Formula, System, Method, Remark, net Bader charge of the tellurium atom under attack [e], QTAIM charge of the leaving O atom [e], Bader charge of the molecule-derived N [e], Bader charge on the transferred H atom [e]
amorphous phase of TeO2, "reaction Te-O + NH3 → Te-NH2 + H-O of one molecule with one Te-O bond, at one 1.84 Å bond picked for a low transition state, with the attacked Te bonded to 4 O, and the leaving O to 1 Te, at the transition state", r²SCAN+rVV10, a learned potential made the glass; the attacked bond doesn't fully break, 2.28, -1.18, -1.34, 0.55